Computed values

According to r²SCAN+D3(BJ)-ATM, C16H12S2 (P21) has a formation enthalpy of -0.06 eV per atom.
According to DFT-PBEsol, Sb2AlNAs2 (P-3m1) has a formation enthalpy of 0.22 eV per atom.
At the PET-OMat-S (machine-learned potential) level, Hf3Rh (Pm-3n) shows a formation enthalpy of -0.30 eV per atom.
According to DFT-PBEsol, NiAu2In2 (P-3m1) has a formation enthalpy of -0.06 eV per atom.
According to DFT-PBEsol, LuAg2O4 (I41/a) has a formation enthalpy of -1.40 eV per atom.
At the r²SCAN+D3(BJ) level, C16H16N2Te4 (P-1) shows a formation enthalpy of 0.09 eV per atom.
According to AM05, Rh3AgCu2Al2 (Pmmm) (remark: doubtful: it includes the strain energy of another functional's geometry) has a formation enthalpy of -0.43 eV per atom.
According to r²SCAN+rVV10, ordered MoS0.5Te1.5 (Pm) has a formation enthalpy of -0.46 eV per atom.
According to DFT-HSE06, SrMoCO2 (P4/mmm) (remark: doubtful: it includes the strain energy of another functional's geometry) has a formation enthalpy of -1.22 eV per atom.
At the MACE-MPA-0 (machine-learned potential) level, GaBN2 (P-4m2) shows a formation enthalpy of -0.56 eV per atom.
According to SevenNet-0 (machine-learned potential), BaHOI (P63mc) has a formation enthalpy of -1.97 eV per atom.
At the PET-OMat-S (machine-learned potential) level, RuNi5Cu2 (P-6m2) shows a formation enthalpy of 0.13 eV per atom.
At the DFT (LDA) level, Cu3Bi (I4/mmm) shows a formation enthalpy of 0.26 eV per atom.
At the r²SCAN+rVV10 level, double perovskite strontium copper tungstate (remark: doubtful: it includes the strain energy of another functional's geometry) shows a formation enthalpy of -2.54 eV per atom.
According to DFT-PBEsol, SnGe11 (C222) has a formation enthalpy of 0.02 eV per atom.
At the MACE-MPA-0 (machine-learned potential) level, TiSe5 (Cmcm) (remark: doubtful: it includes the strain energy of another functional's geometry) shows a formation enthalpy of -0.53 eV per atom.